Q: What does RPBE//r²SCAN+rVV10 give for the reaction CH3* + H* → CH4(g) (recombinative desorption) at two bonded surface atoms (Ga-CH3 and As-H) on otherwise clean GaAs(110), strained by −1.5% in its plane (1.31 nm² cell) (remark: r2SCAN+rVV10 missed its lab check on barriers; a higher saddle may lie on the way)?
A: The activation barrier is 1.46 eV and the reverse activation barrier measured from the adsorbed final state is 2.05 eV.

Q: What does r²SCAN+rVV10 on rev-vdW-DF2 geometries give for an ordered monolayer of the carboxylic acid C13H23F3O2 (R-COOH → RCOO* + ½ H2, R = 12,12,12-trifluorododecyl) on pristine Co(0001) (4.76 × 10¹⁴ molecules/cm², 1 per cell) (remark: this kind of calculation missed its lab check; such changes were mostly too negative)?
A: The ΔWF upon coating is -0.05 eV.

Task: estimate the r²SCAN result for niobium monocarbide in Fm-3m (under [100] uniaxial tensile stress) (remark: past the first instability in r2SCAN).
Answer: bond distance r_Nb–C (bond with the largest elongation, ε_tensile = 7.5%) 2.409 Å, bond distance r_Nb–C (bond with the largest elongation, ε_tensile = 10%) 2.465 Å, bond distance r_Nb–C (bond with the largest elongation, ε_tensile = 12.5%) 2.521 Å, bond distance r_Nb–C (bond with the largest elongation, ε_tensile = 15%) 2.577 Å, bond distance r_Nb–C (bond with the largest elongation, ε_tensile = 17.5%) 2.633 Å and bond distance r_Nb–C (bond with the largest elongation, ε_tensile = 20%) 2.689 Å

Q: What does HISS give for an Ir-for-Zr substitution in m-zirconium dioxide (spin state with total moment 1 μB for defect charge -4 and 0 μB for defect charge -5) (remark: it has rearranged away from the named sites; one charge is never the lowest (negative U); the host also self-traps holes; such values missed their lab check)?
A: The vertical emission energy for radiative capture of a hole by the defect in charge state -5 is 4.12 eV.

Task: estimate the HSE06-D3(BJ)//r²SCAN+rVV10 result for the reaction O-Zr(C5H5)(NMe2)2* + H2O → O-Zr(C5H5)(NMe2)(OH)* + HNMe2 (co-reactant's ligand exchange; following O-H* + ZrCp(NMe2)3 → O-Zr(C5H5)(NMe2)2* + HNMe2; the grafted Zr is bonded to two O of the surface) on hydroxylated monoclinic HfO2(-111) with 2.3 terminal and 2.3 bridging OH/nm² (periodic surface cell, 1.31 nm²) (remark: not checked against measurements).
Answer: E_ads of the unreacted molecule (negative = bound) -1.25 eV, reaction energy after desorption of the gaseous product, relative to the separated reactants -0.99 eV and reaction energy from separated reactants to adsorbed products, before desorption 0.06 eV

Task: estimate the r²SCAN result for a Ga atom (bonded to 4 O; 2.55 Å from the defect) at interstitial H (charge -1; as a hydroxyl; nearest metals Ga at 2.6 Å, Ga at 2.7 Å, In at 2.9 Å, Ga at 3.0 Å and Ga at 3.4 Å) in amorphous InGaZnO4 (remark: not checked against measurements; a learned potential made the glass; metals trap two of the electrons, and in HSE06 such forms are almost never as stable as charge +1; includes a lasting rearrangement of the glass; without the cell's charged background, about 0.2 eV higher per unit of positive charge; with the core hole its sign may differ).
Answer: initial-state Ga 1s core-level shift (CLS) from the mean Ga binding energy in the defect-free film 0.11 eV and initial-state Ga 1s core-level binding energy shift relative to the same atom in the defect-free structure 0.36 eV

Task: estimate the r²SCAN molecular dynamics result for the recoil ejection of Mo from the surface of monolayer of MoS2, then modified (S replaced by O: 0.7 per nm²) (kick along the outward normal to the Mo atom, which has 5 Mo-S and 1 Mo-O bonds to the surface and lies 1.63 Å below the highest atom, 1.40 nm² cell at 0 K) (remark: not checked against measurements).
Answer: outward kinetic energy of escaped molybdenum (estimated, 22.43 eV recoil) 1.40 eV and outward kinetic energy of escaped molybdenum (estimated, 24.47 eV recoil) 3.87 eV

Task: estimate the HSE06 on r²SCAN geometries result for an In atom (bonded to 5 O at 2.09 to 2.21 Å) in amorphous indium gallium zinc oxide with an atomic ratio of In:Ga:Zn = 1:1:4 (pristine, quenched model 5) (remark: such values missed their lab check, which had only other elements; a learned potential made the glass).
Answer: ¹¹⁵In nuclear quadrupole coupling constant (C_Q) 267 MHz

Task: estimate the result of a collision-limit estimate on r²SCAN-D4//PBE0-D3(BJ) for the gas-phase reaction AlH3(py) → AlH3 + pyridine (py: pyridine) (remark: not checked against measurements).
Answer: upper bound on log10(k∞/s⁻¹) at 200 °C 2.6, upper bound on log10(k∞/s⁻¹) at 300 °C 5.1 and upper bound on log10(k∞/s⁻¹) at 400 °C 6.9

Q: What does r²SCAN give for diffusion of Zn-site In via Zn vacancies in cubic zinc sulphide (path: the lowest for long-range travel, charge -1) (remark: a rival form or path lies close; not checked against measurements)?
A: The migration volume (positive if pressure raises the barrier) is 2.7 Å^3, the lowest slope of migration energy vs. tensile biaxial strain in the (001) plane among hop orientations is -41 meV/%, the highest slope of migration energy vs. tensile biaxial strain in the (001) plane among hop orientations is 50 meV/%, the smallest signed change in migration barrier per unit tensile strain over all orientations, uniaxial stress along [110] is -22 meV/% and the upper limit over orientations of the slope of hopping barrier versus tensile strain, uniaxial loading along [110] is 46 meV/%.

Q: What does HSE06 give for a Pd-for-Y substitution in YAl3N4 in Cm (chemically ordered alloy)?
A: The photoluminescence linewidth at 300 K for recombination of a conduction-band electron with the defect in charge state 0 is 0.49 eV.

Task: estimate the r²SCAN result for an O atom (of a hydroxyl; neighbours Ga at 2.07 Å (which has 4 O), In at 2.20 Å (6 O), In at 2.26 Å (7 O); H at 0.979 Å; 0.98 Å from the defect) at interstitial H (charge -1; as a hydroxyl; nearest metals Ga at 2.6 Å, Ga at 2.6 Å, In at 2.6 Å, Ga at 2.6 Å and In at 2.7 Å) in amorphous In-Ga-Zn oxide (In:Ga:Zn = 3:2:1) (remark: such values missed their lab check; a learned potential made the glass; it may ionize in a larger cell; metals trap two of the electrons, and in HSE06 such forms are almost never as stable as charge +1).
Answer: ¹⁷O quadrupolar coupling constant C_Q -5.72 MHz and quadrupolar asymmetry parameter η_Q 0.58

Task: estimate the HSE06 ΔSCF on r²SCAN+rVV10 geometries result for a surface O atom (bonded to H and Ti, and to Ti of the adsorbate; 0.3 Å above the adsorbate-free surface's top heavy atom) beside the adsorbed product of the step O-H* + TiI4 → O-TiI3* + HI on hydroxylated anatase TiO2(001), with 4.7 terminal OH per nm² (coverage 0.78 per nm²) (remark: its lab check passed, but had no case like this; the real surface's full reconstruction is left out; the product may have lower forms).
Answer: O 1s BE (vs. E_vac of the adsorbate-free surface, one-point calibration to experiment) 537.28 eV and O 1s binding energy shift relative to the substrate peak 1.52 eV

Q: What does HSE06 give for the O–vacancy pair in carbon in Fd-3m (charge +1, spin 1/2, about Cs symmetry, nucleus: C with 4 C at 1.54 to 1.57 Å, 4.39 Å from the atom with the most spin, mean of 2 alike) (remark: may be spin-contaminated)?
A: The ¹³C hyperfine tensor eigenvalue with the smallest absolute value is -16.1 MHz, the ¹³C hyperfine principal value A_2 (intermediate in magnitude) is -16.3 MHz, the principal ¹³C hyperfine coupling constant of largest magnitude is -26.3 MHz and the core-polarization contribution to the ¹³C isotropic hyperfine coupling constant is 3.45 MHz.

Q: What does PBEsol ΔSCF on HSE06 geometries give for a Ga atom (bonded to 4 As at 2.44 to 2.49 Å; 2.5 Å from the defect's centre; 6.3 Å into the Al0.25Ga0.75As from the interface) at interstitial H (charge -1; 4.8 Å into the Al0.25Ga0.75As from the interface) in a stack of pseudomorphic Al0.25Ga0.75As layer on a GaAs(001) substrate (remark: atoms' shifts narrowly missed their lab check; one small model of the interface; the alloy is an ordered stand-in; includes this model's interface dipole)?
A: The Ga 2p CLS vs. the mean BE in the defect-free GaAs interior is -0.27 eV, the initial-state part of ΔE_B(Ga 2p) w.r.t. the mean E_B of interior sites in GaAs with the defect absent is -0.33 eV and the final-state shift ΔE_fin(Ga 2p) relative to the defect-free GaAs interior mean is 0.06 eV.

Q: What does ωB97M-V/SMD//B3LYP-D4 with no outer waters give for the aqueous [WOF5]²⁻ ion (S = 1/2 state in an octahedral environment)?
A: The net atomic charge of tungsten from intrinsic atomic orbitals is 2.06 e, the IAO atomic charge averaged over the F ligands is -0.66 e, the q_IAO(O_oxo) is -0.78 e and the unpaired spin population on the W atom is 0.92.

Task: estimate the r²SCAN on r²SCAN+rVV10 geometries result for an unsupported 6-cation-layer ZrO2 (-111) slab cleaved from the monoclinic P21/c phase (with 2 H2O taken up on each face, doped with 1 Al for Zr and 1 interstitial H per 44 Å² cell, dopants in the outermost cation layer) (remark: the same calculation in r2SCAN+rVV10 missed its lab check).
Answer: segregation energy relative to the film center (negative = favorable) -0.907 eV per Al

Task: estimate the r²SCAN+rVV10 result for HfO2 (polar orthorhombic Pca2₁) doped with La on 6.25% of the cation sublattice and charge-balanced by vacancies on 1.56% of O sites (in-plane lattice fixed to the polar phase's (111) plane at +1% biaxial strain, most stable orientation of this phase, one Hf30La2O63 special quasirandom structure).
Answer: average QTAIM atomic charge of La 2.14 e, average QTAIM atomic charge of Hf 2.73 e and average QTAIM atomic charge of O -1.37 e

Q: What does r²SCAN give for 0.781 at.% Mg-substituted Ge (Fd-3m, impurity density 3.4×10²⁰ cm⁻³) (neutral dopants in a periodic supercell, undoped r2SCAN lattice parameters, without SOC, CBM taken at L) (remark: not checked against measurements)?
A: The ΔE on doping of the lowest split VBM level is -0.411 eV, the share of the valence-band-edge spectral weight in the lowest split level is 16 %, the doping shift ΔE_v of the second-lowest-energy component of the split VB edge is 0.139 eV and the spectral weight of the second-lowest sublevel of the split valence band edge is 82 %.

Task: estimate the r²SCAN ΔSCF result for a Zn atom (with a share of the trapped electrons; neighbours O at 1.94, 1.97 and 2.12 Å; nearest metal In at 2.64 Å; 4.17 Å from the defect) at interstitial H (charge -1; as a hydroxyl; nearest metals Zn at 2.2 Å, Zn at 2.4 Å, Zn at 2.5 Å, In at 2.7 Å and In at 2.7 Å) in amorphous In-Zn oxide (In:Zn = 1:2) (remark: not checked against measurements; a learned potential made the glass; metals trap two of the electrons, and in HSE06 such forms are almost never as stable as charge +1; includes a lasting rearrangement of the glass; without the cell's charged background, about 0.2 eV higher per unit of positive charge).
Answer: Zn 2p core-level binding energy shift relative to the Zn average in the defect-free film 0.30 eV

Task: estimate the HSE06 on r²SCAN geometries result for an O atom (bonded to 2 Ga and 2 Zn at 1.87 to 2.17 Å) in amorphous Ga-Zn oxide (Ga:Zn = 2:1) (defect-free, quenched sample 5) (remark: such values missed their lab check; a learned potential made the glass).
Answer: ¹⁷O quadrupolar coupling constant C_Q -4.61 MHz

Q: What does r²SCAN+rVV10//rev-vdW-DF2 give for the reaction Al(C2H5)2(Cp)* → Al(C2H5)(Cp)* + C2H5* on Al-terminated Ni2Al3(10-11) (remark: this method puts whole depositions too far uphill; an adsorbate's ring lies on the surface, and has nearly left its metal)?
A: The reaction energy with each species adsorbed separately is -0.54 eV.

Task: estimate the transition-state theory on r²SCAN+rVV10 result for a single Mn atom adsorbed at the B step edge (triangular microfacet) of Ag(111) (remark: this method missed its lab check on barriers; the prefactor is assumed, and may be tenfold off).
Answer: exchange rate per path for step descent at 25 °C 6.3e+10 s⁻¹

Q: What does HSE06 give for a Zn-for-Al substitution paired with a Zn-for-Al substitution in corundum (aluminum oxide) (charge -1, spin 1/2, about C1 symmetry, nucleus: O with 3 Al at 1.83 to 1.96 Å and 1 Zn at 2.14 Å, 2.48 Å from the atom with the most spin) (remark: HSE06, which gave the structure, may spread the hole too far)?
A: The a_iso(¹⁷O) is -20.3 MHz, the ¹⁷O dipolar hyperfine coupling T (A∥ = a_iso + 2T) is -22.1 MHz, the ¹⁷O nuclear quadrupole coupling e²Qq/h is 2.16 MHz, the electric field gradient asymmetry parameter is 0.30, the Voronoi spin population of the atom is 0.129 electrons and the site-projected net spin of s character (PAW sphere) is 0.004 electrons.